First-principles data

Mo4W3Ta (space group No. 47)
functional: HSE06
theoretical E_g: 0.00 eV

GaAl2BAs4 (space group No. 25)
functional: evGW0@r2SCAN
theoretical E_g: 1.50 eV